compound; system; functional; remark; Bader partial charge on the reacting W atom in the transition-state structure [e]; Bader partial charge on the reacting C atom in the transition-state structure [e]; Bader partial charge on the reacting H atom in the transition-state structure [e]
bare W(110) surface; "reaction Hf(MeCp)2Me(OMe) → C14H19HfO* + H* (by C-H scission; Hf(MeCp)2Me(OMe) = methoxo(methyl)bis(methylcyclopentadienyl)hafnium) at a full inhibitor layer of trimethoxy(propyl)silane (bound by Si(nPr)(OMe)3 → SiC5H13O2* + CH2O* + ½ H2; 2.0 per nm²), surface cell area 1.48 nm²"; r2SCAN+rVV10; the reference layer relaxed to a lower form; 0.26; 0.40; -0.28